| Compound | Space group | Case | Functional | Remark | Result |
|---|---|---|---|---|---|
| zinc blende ZnS | F-43m | Ta$_{\mathrm{i}}$ defect | DFT (r2SCAN) | - | net atomic charge of Ta from Bader analysis, defect charge state +5 2.07 e; net atomic charge of Ta from Bader analysis, defect charge state +4 1.82 e; net atomic charge of Ta from Bader analysis, defect charge state +3 1.65 e; net atomic charge of Ta from Bader analysis, defect charge state +2 1.36 e; net atomic charge of Ta from Bader analysis, defect charge state +1 1.21 e; net atomic charge of Ta from Bader analysis, defect charge state -1 1.10 e |
| NiAl$_{3}$ | Pnma | cementite-type structure, axes c < a < b, in shear on (110) along [001], other stresses relaxed | DFT (r2SCAN) | - | ε$_{⊥}$ (normal to the slip plane) at shear strain γ = 13.1% 0.7 % |
| 4H-SiC(0001)/Al$_{2}$O$_{3}$ interface structure | - | O atom (bonded to 1 Si at 1.72 Å and 2 Al at 1.87 to 1.96 Å; 2.3 Å from the defect's centre; 0.9 Å into the amorphous Al2O3 from the interface at the Si face (0001) of 4H-SiC) at an O vacancy (charge 0; 2.9 Å into the amorphous Al2O3 from the interface at the Si face (0001) of 4H-SiC) in a stack | PBEsol ΔSCF on HSE06 geometries | atoms' shifts narrowly missed their lab check; one small model of the interface | O 1s chemical shift from the average binding energy in the bulk-like region of the amorphous Al$_{2}$O$_{3}$ in the absence of the defect -0.10 eV; O 1s ΔBE (initial-state part, ref. mean BE inside a-Al$_{2}$O$_{3}$ without the defect) 0.53 eV; screening contribution to the O 1s binding-energy shift with respect to the average inside the a-Al$_{2}$O$_{3}$ without the defect -0.63 eV |
| HfZrO4 | Cmmm | Ag on Hf's site | r²SCAN with HSE06 band edges | - | highest stable charge state 1 e; lower end of the stable charge-state range -3 e |
| solid Cr(C6H5F)(CO)3 (C6H5F has SMILES Fc1ccccc1) | - | molecular crystal, space group P21/c, 4 formula units per primitive cell | rev-vdW-DF2 | this method missed its lab check on differences between like compounds | ZPE(gas) − ZPE(crystal) -4.2 kJ/mol |
| AlN | - | Zn$_{\mathrm{Al}}$-O$_{\mathrm{N}}$ pair, charge +1, spin 1/2, about Cs symmetry, nucleus: Zn with 3 N at 1.92 to 2.13 Å and 1 O at 2.15 Å, part of the defect, 2.13 Å from the atom with the most spin | hybrid DFT (HSE06) | the isotropic part lacks core polarization | principal component of A(⁶⁷Zn) with the smallest absolute value -60.1 MHz; ⁶⁷Zn principal hyperfine coupling constant (intermediate in magnitude) -82.7 MHz; largest-magnitude principal value of the ⁶⁷Zn hyperfine tensor -93.7 MHz |
| bare (0001)-oriented titanium surface | - | ordered monolayer of the thiol C10H5F17S (R-SH → RS* + ½ H2, R = 1H,1H,2H,2H-perfluorodecyl), 2.69 molecules per nm², 1 per cell | BEEF-vdW on rev-vdW-DF2 geometries | not checked against measurements; r2SCAN+rVV10's magnetism here may be an artefact | work function Φ of the uncoated substrate 4.53 eV |
| In-Zn-O in the amorphous phase (In:Zn at. ratio 1:5) | - | Zn atom (bonded to 5 O; to 4 O without the defect; 2.41 Å from the defect) at interstitial H (charge +1; as a hydroxyl; nearest metals Zn at 2.4 Å, Zn at 2.4 Å, Zn at 2.5 Å, Zn at 2.8 Å and Zn at 2.8 Å) | DFT (r2SCAN) | such values missed their lab check; a learned potential made the glass | ⁶⁷Zn quadrupolar coupling constant C_Q -11.8 MHz; η$_{Q}$ 0.47 |
| bare (110)-oriented tungsten surface | - | surface W atom (bonded to 10 W, and to As of the adsorbate; 0.1 Å above the adsorbate-free surface's top heavy atom) beside intact adsorbed AsH3, coverage 0.88 per nm² | r²SCAN ΔSCF on r²SCAN+rVV10 geometries | its lab check passed, but had no case like this; at best metastable, as a reacted form is lower | W 4f7/2 core-level binding energy (CLBE, Fermi-level reference, aligned to one measured peak) 31.05 eV; W 4f7/2 core-level shift with respect to the substrate line -0.34 eV; initial-state contribution to the W 4f7/2 core-level shift relative to the substrate peak -0.21 eV; final-state term of ΔE$_{B}$(W 4f7/2) relative to the substrate peak -0.13 eV |
| hydroxylated monoclinic HfO$_{2}$(-111) surface with terminal and bridging OH densities of 2.3 and 2.3 nm⁻², respectively | - | reaction O-H* + O-AlMe(OiPr)* → (O)2Al(OiPr)* + CH4 (later ligand exchange; following O-H* + AlMe2(OiPr) → O-AlMe(OiPr)* + CH4; the grafted Al is bonded to one O and one OH of the surface), 1.31 nm² cell | ωB97M-V//r²SCAN+rVV10 | not checked against measurements | ΔE$_{rxn}$ (separated products) 1.01 eV; pre-desorption reaction energy (to adsorbed products) 0.79 eV; desorption energy of the volatile product 0.23 eV |
| a-In–Ga–Zn–O with cation ratio In:Ga:Zn = 4:1:1 | - | In atom (bonded to 4 O; to 5 O without the defect; 2.27 Å from the defect) at an O vacancy with one H 4.2 Å away (charge -1; as H on metal; the missing O was bonded to 1 In and 2 Ga; the metals nearest to the vacant site are Zn at 1.7 Å, In at 1.8 Å, In at 2.3 Å, In at 2.4 Å and Ga at 3.5 Å) | DFT (r2SCAN) | not checked against measurements; a learned potential made the glass; metals trap two of the electrons, and in HSE06 such forms are almost never as stable as charge +1; without the cell's charged background, about 0.2 eV higher per unit of positive charge; with the core hole its sign may differ | initial-state In 1s binding energy relative to the average for indium in the defect-free film 0.88 eV; initial-state ΔBE(In 1s) vs. the same atom without the defect 0.37 eV |
| Ru substituting for Si at the coherent interface of C54 TiSi2(001) with O-terminated α-quartz SiO2(0001) | - | one solute atom per 0.59 nm², matched at 1:1 surface cells, rotated by 0.1°, SiO2 strained by -2.9% and -3.4%, with a the shortest axis and c the longest | RPBE | the same calculation in r2SCAN missed its lab check; an idealized interface, with no sites tried inside the SiO2; may depend strongly on the coverage; the conductor would break within itself first; the fracture surfaces are metastable; the bare oxygen-rich face may have a lower form | Rice-Wang change in work of separation per solute atom, solute on the TiSi$_{2}$ fracture surface (negative if embrittling) -0.24 eV |